{"compound": "a 6-atom Sb cluster on Si(100)-(2×1), with one H on each dimer atom", "method": "r2SCAN+rVV10", "remark": "this method missed its lab check; reactions weren't searched for, so a lower one may exist", "ΔE (surface-bond-breaking vs lowest-energy intact configuration) [eV]": -0.20}